Computed values

| crystal | space group | theory | volume [Å³/atom] |
|---|---|---|---|
| lanthanum cobalt iridium silicide La<sub>2</sub>Co<sub>3</sub>IrSi<sub>4</sub> | P-4m2, #115 | r2SCAN | 17 |